DFT results

| Formula | Case | Method | Remark | Cl 2p3/2 XPS peak position on a Fermi-referenced binding-energy scale calibrated with one measured line [eV] |
|---|---|---|---|---|
| adsorbate-free Rh(111) | Cl atom (bonded to B, and to Rh of the surface; one of 3 alike) of intact adsorbed BCl3, coverage 1.01 per nm² | r2SCAN ΔSCF on r2SCAN+rVV10 geometries | its lab check passed, but had no case like this; at best metastable, as a reacted form is lower | 199.04 |